Computed values

## L12 PdCu3 in Pm-3m
PBE results
electronic density of states near the Fermi level (within about 0.2 eV): 0.374 states/eV per atom
average Fermi velocity: 6.996 10⁵ m/s

## AuAg7 in Pmm2, neutral vacancy on the Au sublattice, 32-atom cell
PBEsol results
electronic density of states near the Fermi level (within about 0.4 eV): 0.273 states/eV per atom

## MgZnSe2 in P63mc
PBE results
softest optical mode frequency at q = 0 (negative if unstable): 32.27 cm⁻¹
relative permittivity εr (electronic contribution, averaged over directions): 5.898
long-wavelength index of refraction (isotropic average): 2.429

## alpha-Fe(001) slab, 18.5 Å film
PBE results
electronic density of states near the Fermi level (within about 0.2 eV): 1.065 states/eV per atom
spin polarization near the Fermi level: 6.57 %
highest spin magnetic moment among all atomic sites: 2.942 μ_B

## CrB in Cmcm
PBE results
E_f: -0.5 eV per atom
lab value: formation enthalpy = -75.4 kJ/mol (orthorhombic)

## YLuO3(11-20) slab in P3m1, 7.3 Å film
MACE-MPA-0 (machine-learned potential) results
γ_surf: 1.4 J m⁻²

## TiMoC(11-20) slab in P3m1, 6.0 Å film
PBE results
workfunction: 3.4 eV

## ilmenite-type LiTaO3 in R-3, neutral Li interstitial, 40-atom cell
mBJ results
net spin magnetization integrated over the cell: 1 μ_B
highest spin magnetic moment among all atomic sites: 0.300 μ_B